{"formula": "amorphous InGaZnO4 of low density (5.24 g/cm³)", "case": "O atom (bonded to 2 In and 1 Ga; 2.98 Å from the defect) at interstitial H (charge +1; as a hydroxyl; nearest metals In at 2.6 Å, In at 2.7 Å, Ga at 3.0 Å, Ga at 3.1 Å and Zn at 3.1 Å)", "xc": "r2SCAN meta-GGA", "remark": "such values missed their lab check; a learned potential made the glass", "¹⁷O C_Q [MHz]": 4.90, "ηQ": 0.65}
{"formula": "a-InGaO (In:Ga = 1:1)", "case": "O atom (bonded to 3 Ga; 3.10 Å from the defect) at an O vacancy (charge 0; the missing O was bonded to 3 Ga; nearest metals Ga at 1.5 Å, Ga at 1.7 Å, Ga at 2.5 Å, In at 3.0 Å and Ga at 3.3 Å)", "xc": "LAK on r2SCAN geometries", "remark": "such values missed their lab check; a learned potential made the glass", "¹⁷O C_Q [MHz]": 6.24}
{"formula": "amorphous In-Ga-Zn oxide (In:Ga:Zn = 4:1:1)", "case": "O atom (bonded to 2 In and 1 Ga; to 2 In and 2 Ga without the defect; 2.51 Å from the defect) at an O vacancy holding one H (charge -1; as H on metal; the missing O was bonded to 2 In and 1 Ga; nearest metals In at 1.7 Å, In at 1.8 Å, In at 2.1 Å, In at 3.0 Å and In at 3.6 Å)", "xc": "r2SCAN meta-GGA", "remark": "such values missed their lab check; a learned potential made the glass; it may ionize in a larger cell; metals trap two of the electrons, and in HSE06 such forms are almost never as stable as charge +1", "¹⁷O C_Q [MHz]": 4.54, "ηQ": 0.15}
{"formula": "a-InGaZnO (In:Ga:Zn = 2:2:1)", "case": "O atom (bonded to 1 In and 2 Ga at 1.82 to 2.23 Å), quenched, defect-free, sample ID 3", "xc": "r2SCAN with semicore states", "remark": "such values missed their lab check; a learned potential made the glass", "¹⁷O C_Q [MHz]": 5.01}
{"formula": "a-InGaZnO (In:Ga:Zn = 1:3:2)", "case": "O atom (bonded to 2 In and 1 Zn at 1.93 to 2.12 Å), quenched, defect-free, sample ID 3", "xc": "LAK on r2SCAN geometries", "remark": "such values missed their lab check; a learned potential made the glass", "¹⁷O C_Q [MHz]": 4.49}
{"formula": "a-InGaZnO (In:Ga:Zn = 10:1:1)", "case": "O atom (bonded to 3 In at 2.05 to 2.09 Å), quenched, defect-free, sample ID 2", "xc": "r2SCAN with semicore states", "remark": "such values missed their lab check; a learned potential made the glass", "¹⁷O C_Q [MHz]": 4.98}
{"formula": "amorphous In-Ga-Zn oxide (In:Ga:Zn = 1:3:6)", "case": "O atom (bonded to 2 Ga and 1 Zn; 3.78 Å from the defect) at an O vacancy holding two H (charge +2; as one H on metal and a hydroxyl; the missing O was bonded to 1 Ga and 3 Zn; nearest metals Ga at 1.7 Å, Zn at 2.0 Å, Zn at 2.1 Å, Zn at 2.4 Å and Ga at 3.3 Å)", "xc": "r2SCAN meta-GGA", "remark": "such values missed their lab check; a learned potential made the glass; includes a lasting rearrangement of the glass; the sign means little, as η is near 1", "¹⁷O C_Q [MHz]": -4.69, "ηQ": 0.96}
{"formula": "a-InGaZnO (In:Ga:Zn = 2:1:1)", "case": "O atom (bonded to 1 In, 1 Ga and 1 Zn; 2.74 Å from the defect) at an O vacancy holding one H (charge +1; as H on metal; the missing O was bonded to 1 In and 2 Ga; nearest metals In at 1.9 Å, Ga at 2.4 Å, Ga at 2.7 Å, Zn at 3.2 Å and Zn at 3.3 Å)", "xc": "r2SCAN meta-GGA", "remark": "such values missed their lab check; a learned potential made the glass", "¹⁷O C_Q [MHz]": 5.51, "ηQ": 0.36}
{"formula": "a-InGaZnO (In:Ga:Zn = 1:2:1)", "case": "O atom (bonded to 1 In and 2 Ga; 3.54 Å from the defect) at an O vacancy holding one H (charge -1; as H on metal; the missing O was bonded to 1 Ga and 3 Zn; nearest metals Zn at 1.7 Å, Zn at 1.8 Å, Zn at 2.3 Å, Ga at 2.8 Å and In at 3.5 Å)", "xc": "LAK on r2SCAN geometries", "remark": "such values missed their lab check; a learned potential made the glass; metals trap two of the electrons, and in HSE06 such forms are almost never as stable as charge +1", "¹⁷O C_Q [MHz]": 5.51}
{"formula": "amorphous In-Ga-Zn oxide (In:Ga:Zn = 3:1:1)", "case": "O atom (bonded to 2 In, 1 Ga and 1 Zn at 1.94 to 2.23 Å), defect-free, quenched sample 3", "xc": "r2SCAN meta-GGA", "remark": "such values missed their lab check; a learned potential made the glass", "¹⁷O C_Q [MHz]": 1.63, "ηQ": 0.53}
{"formula": "a-GaZnO (Ga:Zn = 2:1)", "case": "O atom (bonded to 1 Ga and 3 Zn at 1.87 to 2.26 Å), quenched, defect-free, sample ID 1", "xc": "r2SCAN meta-GGA", "remark": "such values missed their lab check; a learned potential made the glass", "¹⁷O C_Q [MHz]": -2.70, "ηQ": 0.35}
{"formula": "amorphous In-Ga-Zn oxide (In:Ga:Zn = 1:1:4)", "case": "O atom (bonded to 1 In and 3 Zn; to 1 In and 2 Zn without the defect; 3.30 Å from the defect) at interstitial H (charge +1; as a hydroxyl; nearest metals Zn at 2.3 Å, Ga at 2.4 Å, Ga at 2.7 Å, Zn at 2.8 Å and Zn at 3.2 Å)", "xc": "HSE06 on r2SCAN geometries", "remark": "such values missed their lab check; a learned potential made the glass; includes a lasting rearrangement of the glass", "¹⁷O C_Q [MHz]": 1.83}
{"formula": "a-InGaZnO (In:Ga:Zn = 4:2:3)", "case": "O atom (bonded to 2 In and 1 Ga at 1.82 to 2.13 Å), quenched, defect-free, sample ID 1", "xc": "HSE06 on r2SCAN geometries", "remark": "such values missed their lab check; a learned potential made the glass", "¹⁷O C_Q [MHz]": 5.16}
{"formula": "a-InGaZnO (In:Ga:Zn = 5:1:3)", "case": "O atom (bonded to 4 In; 2.47 Å from the defect) at interstitial H (charge -1; as H on metal; nearest metals In at 1.8 Å, In at 2.1 Å, Zn at 2.3 Å, In at 3.2 Å and In at 3.3 Å)", "xc": "HSE06 on r2SCAN geometries", "remark": "such values missed their lab check; a learned potential made the glass; usually not the lowest form at this charge; includes a lasting rearrangement of the glass", "¹⁷O C_Q [MHz]": 3.67}
{"formula": "amorphous In-Ga-Zn oxide (In:Ga:Zn = 5:1:6)", "case": "O atom (bonded to 2 In and 2 Zn; 2.74 Å from the defect) at interstitial H (charge -1; as a hydroxyl; nearest metals Zn at 2.3 Å, Zn at 2.4 Å, In at 2.7 Å, In at 2.7 Å and In at 3.1 Å)", "xc": "LAK on r2SCAN geometries", "remark": "such values missed their lab check; a learned potential made the glass; metals trap two of the electrons, and in HSE06 such forms are almost never as stable as charge +1; includes a lasting rearrangement of the glass", "¹⁷O C_Q [MHz]": -2.11}
{"formula": "amorphous In-Ga-Zn oxide (In:Ga:Zn = 2:1:2)", "case": "O atom (bonded to 1 In, 1 Ga and 2 Zn; 3.63 Å from the defect) at an O vacancy (charge +2; the missing O was bonded to 1 Ga and 3 Zn; nearest metals Ga at 1.8 Å, Zn at 2.0 Å, Zn at 2.2 Å, Zn at 2.7 Å and In at 3.6 Å)", "xc": "HSE06 on r2SCAN geometries", "remark": "such values missed their lab check; a learned potential made the glass", "¹⁷O C_Q [MHz]": 3.20}